First-principles data

At the r²SCAN+rVV10 level, thulium(III) iodide (TmI3) [C2/m] shows a hole DOS effective mass of 2.0 m_e, an effective density of states in the valence band at 300 K of 7e+19 per cm³ and an energy separation between the two highest valence bands of 0.00 eV.